Computed values

When an isolated sheet of BrGaS is calculated with DFT (PBE), the computed band gap is 1.49 eV.
When AlIn4N6Sc (P3m1) (P = 15 GPa) is calculated with PET-OMat-S (machine-learned potential), the volume is 13.6 Å³ per atom.
When MgCdGa4O8 (F-43m) (+2% biaxial strain in the (001) plane, other dimensions held) is calculated with DFT (PBE), the energy relative to the unstrained cell is 8.622 meV/atom and the mean in-plane stress, positive in tension is 6.128 GPa.
We ran MACE-MPA-0 (machine-learned potential) on BaO6SrZr2 (Cmmm) and found that its volume is 15.0 Å³ per atom.